Calculated properties

[hybrid DFT (HSE06)] MnGeS4 (space group C2/m), sheet, 1 layer: IP = 6.62 eV